Simulation summary

crystal & symmetry & system & functional & remark & top optical phonon [cm-1] \\
\hline
tetragonal NaLiTeO4 & I-4 & - & PBEsol+D3 & doubtful: it relaxed to a cell whose proportions differ from the given one's by over 8%; without LO-TO splitting & 785 \\
trigonal Sn2Zn4SeTe5 & P3m1 & - & GGA-PBEsol & without LO-TO splitting & 158 \\
tetragonal CuLa2N2 & I4/mmm & - & GGA-PBEsol & without LO-TO splitting & 605 \\
trigonal InBPAs & P3m1 & - & GGA-PBEsol & without LO-TO splitting & 691 \\
orthorhombic VRuPtAu & Pmmm & -1.5% equibiaxial strain in (100) & r²SCAN & doubtful; without LO-TO splitting & 220 \\
rhombohedral Ga2PSb & R3m & keeping the In2PSb lattice & PET-OMAD-S+D3(BJ) (machine-learned potential) & without LO-TO splitting & 283 \\
rhombohedral Mo2TiTe6 & R-3 & keeping the Hf2TiTe6 lattice & rVV10 & without LO-TO splitting & 209 \\
trigonal TaNbSi2C4 & P3m1 & - & PET-OMAD-S (machine-learned potential) & without LO-TO splitting & 797 \\